scandium tungstate (space group Ia3̄d, no. 230) / r²SCAN / ΔEf -2.74 eV per atom; vs lab value: Sc2W3O12 (Pbcn): formation enthalpy -4657 kJ/mol
MgPtAl₂O₆ (space group R3, no. 146) / r²SCAN / ΔEf -2.42 eV per atom
ReGeSb (space group P4/nmm, no. 129) / PBEsol / ΔEf 0.26 eV per atom
α-magnesium metal / r²SCAN / ΔEf 0.00 eV per atom
HfPtAs (space group F4̄3m, no. 216) / r²SCAN / ΔEf -0.76 eV per atom
Au₂TeCl₆ (space group C2/m, no. 12) / r2SCAN+rVV10 / ΔEf -0.47 eV per atom
Bi₂PdO₄ (space group P4/ncc, no. 130) / r²SCAN / ΔEf -1.10 eV per atom
Ni₅Ga₂SiB₂ (space group P4/mbm, no. 127) / r²SCAN / ΔEf -0.21 eV per atom
TiV₂O₇ (space group C2/c, no. 15) / r2SCAN+U+rVV10 / ΔEf -2.56 eV per atom
Sr₃S₂F₂ (space group I2₁3, no. 199) / r²SCAN / ΔEf -3.03 eV per atom
SrLa2Te4 (space group I-42d) / r2SCAN+rVV10 / ΔEf -1.93 eV per atom
La₃CuO₆ (space group P2/m, no. 10) / r2SCAN+U+rVV10 / ΔEf -3.02 eV per atom
Fe₄Co₃ (space group R3̄m, no. 166) / r²SCAN / ΔEf -0.11 eV per atom
Fe₄Ge₂B (space group I4/mcm, no. 140) / r²SCAN / ΔEf -0.06 eV per atom
Ba₇LaCoFe₃S₁₆ (space group Pm, no. 6) / r2SCAN+rVV10 / ΔEf -1.65 eV per atom
ScCo₇Ga₁₆ (space group P1, no. 1) / r²SCAN / ΔEf -0.17 eV per atom
Cs6Cu3MnTa2Se4S8 (space group Fddd) / r²SCAN / ΔEf -1.18 eV per atom
Mg₂InIrTeO₈ (space group C2, no. 5) / r²SCAN / ΔEf -1.73 eV per atom
Hf2MoSi2 (space group P4/mbm) / r²SCAN / ΔEf -0.81 eV per atom
Al₃O₄ (space group P2₁/m, no. 11) / r2SCAN+rVV10 / ΔEf -3.10 eV per atom
YCuO2 (space group P21/m) / r2SCAN+U / ΔEf -2.64 eV per atom
Pt₄AgAu (space group Cm, no. 8) / r²SCAN / ΔEf 0.00 eV per atom
Ca2AgTaO6 (space group P21/m) / r²SCAN / ΔEf -2.50 eV per atom
Mo₃Al₂C (space group P4₁32, no. 213) / PBEsol / ΔEf -0.21 eV per atom